| Formula | Space group | Functional | Result |
|---|---|---|---|
| orthorhombic AsGaIn₃PSb₂ | Pmm2 | PET-OMAD-S (machine-learned potential) | shear modulus (Hill average) 23.11 GPa; Young's modulus (Hill average) 60.07 GPa; highest zone-centre vibration of the computed cell 301.4 cm⁻¹; energy of mixing from In3GaPAs3 and In3GaPSb3 in the Pmm2 structure 19.38 meV/atom; Poisson's ratio (Hill average) 0.299; Vickers hardness (empirical estimate) 3.490 GPa |
| tetragonal NbO₁₀P₂Ta | P4mm | PBE | shear modulus (Hill average) 57.98 GPa; Young's modulus (Hill average) 145.5 GPa; highest zone-centre vibration of the computed cell 1133 cm⁻¹; energy of mixing from NbPO5 and TaPO5 in the P4/nmm structure 1.108 meV/atom; Poisson's ratio (Hill average) 0.255; longitudinal speed of sound in a polycrystal 6.106 km/s |
| cubic Bi₄Pt₄Sc₃Y | P-43m | PET-OMat-S (machine-learned potential) | shear modulus (Hill average) 44.75 GPa; Young's modulus (Hill average) 114.6 GPa; highest zone-centre vibration of the computed cell 212.1 cm⁻¹; energy of mixing from YPtBi and ScPtBi in the F-43m structure 7.126 meV/atom; Poisson's ratio (Hill average) 0.281; longitudinal speed of sound in a polycrystal 3.706 km/s |
| triclinic AgBa₂Cu₂NaO₄ | P-1 | r2SCAN | shear modulus (Hill average) 14.62 GPa; Young's modulus (Hill average) 39.66 GPa; Poisson's ratio (Hill average) 0.356; longitudinal speed of sound in a polycrystal 3.453 km/s; transverse speed of sound in a polycrystal 1.631 km/s; elastic Debye temperature 208.4 K |
| triclinic HfO₈Ti₂V | P-1 | PET-OMat-S (machine-learned potential) | shear modulus (Hill average) 105.9 GPa; Young's modulus (Hill average) 271.4 GPa; highest zone-centre vibration of the computed cell 767.2 cm⁻¹; energy of mixing from Ti3VO8 and Hf3VO8 in the C2/m structure 8.013 meV/atom; Poisson's ratio (Hill average) 0.281; longitudinal speed of sound in a polycrystal 7.854 km/s |
| monoclinic LuMg₈Rb₂Sb₈Y | C2/m | PBEsol | shear modulus (Hill average) 25.66 GPa; Young's modulus (Hill average) 63.82 GPa; highest zone-centre vibration of the computed cell 287.9 cm⁻¹; energy of mixing from RbMg4LuSb4 and RbMg4YSb4 in the P2/m structure 0.226 meV/atom; Poisson's ratio (Hill average) 0.243; longitudinal speed of sound in a polycrystal 4.058 km/s |
| rhombohedral Al₂AsGa₂Sb₃ | R3m | PBE | shear modulus (Hill average) 30.62 GPa; Young's modulus (Hill average) 76.34 GPa; elastic constant C11 95.16 GPa; elastic constant C12 29.58 GPa; elastic constant C13 25.15 GPa; elastic constant C33 101.6 GPa |
| tetragonal ClCsI₂Sn | P4/mmm | PBEsol | shear modulus (Hill average) 9.12 GPa; Young's modulus (Hill average) 23.81 GPa; highest zone-centre vibration of the computed cell 60.62 cm⁻¹; Poisson's ratio (Hill average) 0.305; longitudinal speed of sound in a polycrystal 2.764 km/s; transverse speed of sound in a polycrystal 1.463 km/s |